DFT results

At the r²SCAN level, Y2Cu4Ga3Ge (P-4m2) shows a volume of 17 Å³/atom.

According to r²SCAN, Ni6GaSn (P4/mmm) has an electrons per atom (filled shells, Sn 5s) of 1.5, a band centre from the Fermi level (filled shells, Sn 5s) of -8.50 eV, an electrons per atom (filled shells, Sn 5p) of 2.9 and a band centre from the Fermi level (filled shells, Sn 5p) of -4.56 eV.

According to r²SCAN+U, MnNa2GeF6 (R3) has an electron density of states mass of 0.58 m_e, an effective density of conduction states at 300 K of 1.1e+19 per cm³, a distance to the next conduction band of its spin of 1.97 eV, a distance to the conduction bottom of the other spin of 0.29 eV, a hole mass of 1.5 m_e and a hole density of states mass of 2.3 m_e.

At the r²SCAN level, Mg2Pt2ZnSi (magnesium platinum zinc silicide) (Ibam) shows a unscreened plasma energy of free electrons of 4.99 eV, a least unscreened plasma energy over polarisations of 4.02 eV, a lowest plasmon of 3.25 eV, a width of clear window above plasmon of 0.00 eV, a plasmonic quality −ε1/ε2 at 633 nm of 0.57 and a sunlight absorbed by an opaque piece of 31 %.